B3LYP-D4/C-PCM run on the second transition state in the aqueous cleavage of the Ge-Si bond of Ge(SiH3)(OH)2-SiH3 (a cluster model of SiGe) by HCl, 3 further explicit waters, etchant at 1 mol/L, its parts already together, direct path with no adduct; at this point: 2 H transfers finished: Ge(central)–Si(leaving) bond length = 4.115 Å, magnitude of the imaginary vibrational frequency = 780 cm-1
HISS + one-dimensional multiphonon theory with HSE06 coupling run on wurtzite GaN (space group P63mc), Li on Ga's site next to interstitial H, net spin 2 μB at charge +1 and 1 μB at charge 0 (remark: such values missed their lab check badly, and real capture can be far faster) finished: hole trapping cross-section at 300 K, direct multiphonon mechanism, trap charge 0 before capture = 9.2e-15 cm²
r2SCAN on r2SCAN+rVV10 geometries run on HfSiO₄ in the amorphous state, one N2 molecule, most stable site in a single supercell, center 2.74 Å from the nearest unperturbed host atom, shortest guest–host distance d(N–O) = 2.69 Å (remark: not checked against measurements; a learned potential made the glass) finished: ΔE_sol (free gas → dissolved state, negative if exothermic) = 0.25 eV
r2SCAN+rVV10 run on Zr adatom on a free-standing 1H-MoS₂ monolayer containing a single top-layer S vacancy, adsorbed from above (remark: this method missed its lab check) finished: signed height from the midplane of the layer, positive above = 2.03 Å